Computed values

Task: estimate the DFT-HSE06 result for a pair made of Hf-site Ti and Hf-site Lu (TiHf–LuHf) in monoclinic hafnium oxide (charge +2, spin 3/2, about C1 symmetry, nucleus: O with 2 Hf at 2.17 to 2.19 Å, 1 Ti at 2.21 Å and 2 O at 2.47 to 2.48 Å, 2.47 Å from the atom with the most spin).
Answer: smallest-magnitude principal value of the ¹⁷O hyperfine tensor 24.0 MHz, ¹⁷O principal hyperfine coupling constant (middle by magnitude) 25.0 MHz, largest-magnitude principal value of the ¹⁷O hyperfine tensor -95.0 MHz and core-polarization contribution to the ¹⁷O isotropic hyperfine coupling constant 34.2 MHz

Task: estimate the transition-state theory on HSE06-D3(BJ)//r2SCAN+rVV10 result for the reaction O-H* + O-SnBr3* → (O)2SnBr2* + HBr (later ligand exchange; following O-H* + SnBr4 → O-SnBr3* + HBr; the grafted Sn is bonded to one O of the surface) on amorphous SiO₂ with 4.1 OH/nm² (1.45 nm² cell) (remark: r2SCAN+rVV10 missed its lab check on barriers; one patch of a glass that a learned potential made).
Answer: base-10 logarithm of the barrier-crossing rate constant in s⁻¹ at 100 °C -4.8, base-10 logarithm of the barrier-crossing rate constant in s⁻¹ at 200 °C -1.2, base-10 logarithm of the barrier-crossing rate constant in s⁻¹ at 300 °C 1.2 and base-10 logarithm of the barrier-crossing rate constant in s⁻¹ at 400 °C 2.8

Task: estimate the transition-state theory on r2SCAN+rVV10 result for the reaction O-H* + TiCl4 → O-TiCl3* + HCl (first ligand exchange) on chlorinated α-Al₂O₃ (0001) surface with 5.1 terminal Cl and 5.1 bridging OH per nm² (1.37 nm² cell) (remark: this method missed its lab check on barriers).
Answer: log10 of the rate constant (s⁻¹) for reaction from the adsorbed state at 300 °C -3.7 and log10 of the rate constant (s⁻¹) for reaction from the adsorbed state at 400 °C -1.2